First-principles data

Q: What does WC give for In2AsP (space group P-4m2)?
A: The volume is 27 Å³/atom.

Q: What does DFT (PBEsol) give for TaAs (tantalum arsenide) (space group Fm-3m)?
A: The volume is 18 Å³/atom.

Task: estimate the DFT (PBEsol) result for Ga2CuIn (space group P4/mmm).
Answer: volume 17 Å³/atom

Q: What does PET-MAD-S 1.6 (machine-learned potential) give for MgSiPAs (space group R3m) (-1.5% (0001) biaxial strain)?
A: The volume is 22 Å³/atom.

Task: estimate the PBE+D3(BJ) result for MgZn2O3 (space group P6_3mc).
Answer: volume 12 Å³/atom

Q: What does r2SCAN meta-GGA give for Nb2Cd3Bi4 (space group P-43m)?
A: The volume is 31 Å³/atom.

Task: estimate the PET-MAD-S 1.6 (machine-learned potential) result for YPt2InSb (space group P4/nmm).
Answer: volume 23 Å³/atom

Q: What does DFT (PBEsol) give for AlIn5As6 (space group Cm) (ε_[010] = -1%, uniaxial)?
A: The volume is 27 Å³/atom.